First-principles data

ZnTi (P4/nmm) / DFT (LDA) / volume 14.5 Å³/atom
cadmium silicon diphosphide (CdSiP₂) (I4̄2d), under uniaxial strain of +0.5% in the [100] direction / N12 / energy relative to the unstrained cell 0.106 meV/atom / uniaxial stress, positive in tension 0.426 GPa
RbKCa₂P₂ (P4mm) / DFT-PBEsol / elastic Debye temperature 231.9 K
LaRhPdAu (Pmmm) / PET-OMAD-S (machine-learned potential) / lowest optical phonon at the zone centre (negative if imaginary) 83.93 cm⁻¹